DFT results

Ru at the Σ5 (310)[001] symmetric tilt grain boundary in bcc W, one solute atom per 0.79 nm² / RPBE (remark: the same calculation in r2SCAN missed its lab check) / minimum segregation energy over all sites, relative to a substitutional site in bulk W (negative if bound) -0.96 eV